Within r²SCAN, Cd2S2Te3Zn3 in #160 is found to have a formation energy per atom of -0.63 eV/atom.

Within GGA-PBEsol, AuPd2Zn3 in #123 is found to have a formation energy per atom of -0.45 eV/atom.

Within GGA-PBEsol, Co3Ru3TaTi in #99 is found to have a formation energy per atom of -0.21 eV/atom.

Experiment gives Na2O4Te (phase not stated) a formation enthalpy of -313 kcal/mol, or -1.94 eV/atom (298 K). Within r²SCAN+D3(BJ)-ATM, Na2O4Te in #121 is found to have a formation energy per atom of -1.44 eV/atom.

Hg4SSeTe3Zn in #8 was studied in PET-MAD-S 1.6+D3(BJ) (machine-learned potential), where its formation energy per atom equals -0.30 eV/atom.

Within GGA-PBEsol, Ni5PdTi2 in #139 is found to have a formation energy per atom of -0.50 eV/atom.

AsIn4P2Sb in #111 was studied in MS2, where its formation energy per atom equals -0.17 eV/atom.

Within r²SCAN+D3(BJ)-ATM, AsGa3S3Sb2Zn3 in #8 is found to have a formation energy per atom of -0.56 eV/atom.

KAlSeS in C2 was studied in r²SCAN, where its formation energy per atom equals -1.39 eV/atom.

CdCsNaS2 in #119 was studied in DFT-LDA, where its formation energy per atom equals -1.06 eV/atom.

Pt2PdAl in P4/mbm was studied in GGA-PBEsol, where its formation energy per atom equals -0.68 eV/atom.

Within HSE, AuCu2Pd in #160 is found to have a formation energy per atom of -0.05 eV/atom.

Pt3Ru in #221 was studied in HSE, where its formation energy per atom equals 0.09 eV/atom.

GeNi5Sn in #123 was studied in TM, where its formation energy per atom equals -0.23 eV/atom.

MgRh4Sr in #216 was studied in PET-OMAD-S (machine-learned potential), where its formation energy per atom equals -0.16 eV/atom.

Within GGA-PBEsol, Pt5Zr in #65 is found to have a formation energy per atom of -0.72 eV/atom.

BiIn3O16Ta4 in #1 was studied in r²SCAN, where its formation energy per atom equals -2.53 eV/atom.

Within HSE, OSc6 in #162 is found to have a formation energy per atom of -0.87 eV/atom.

Within GGA-PBEsol, AlO4V in #13 is found to have a formation energy per atom of -2.63 eV/atom.

Within GGA-PBEsol, Pd4RuTi3 in #123 is found to have a formation energy per atom of -0.65 eV/atom.

Within HSE, As4B4GaSb in #44 is found to have a formation energy per atom of 0.03 eV/atom.

Within PET-OMat-S (machine-learned potential), CaLi4N2 in #166 is found to have a formation energy per atom of -0.34 eV/atom.

CaCu2S4Si in #121 was studied in rSCAN (remark: doubtful: it includes the strain energy of another functional's geometry), where its formation energy per atom equals -1.01 eV/atom.

Within DFT-LDA, AgLaYZn in #99 (remark: doubtful: it includes the strain energy of another functional's geometry) is found to have a formation energy per atom of -0.28 eV/atom.

AlAs2In2Sb in #156 was studied in r²SCAN+SOC, where its formation energy per atom equals -0.33 eV/atom.

CdMg2O8Pt2Zn in #44 was studied in HSE, where its formation energy per atom equals -1.45 eV/atom.

Within optB88-vdW, KCdSbBrCl5 in P1 (remark: doubtful: it relaxed to a cell whose proportions differ from the given one's by over 8%) is found to have a formation energy per atom of -1.39 eV/atom.

CMnN2 in #166 was studied in GGA-PBEsol, where its formation energy per atom equals 0.00 eV/atom.

Mo3V in #225 was studied in LAK, where its formation energy per atom equals -0.09 eV/atom.

Within MS-B86bl, Al5TaTi2 in #47 is found to have a formation energy per atom of -0.37 eV/atom.

LaO6RuSr2 in #2 was studied in SevenNet-l3i5+D3(BJ) (machine-learned potential) (remark: not the ground state), where its formation energy per atom equals -2.44 eV/atom.

Within r²SCAN, CaPdTe in I41md is found to have a formation energy per atom of -1.14 eV/atom.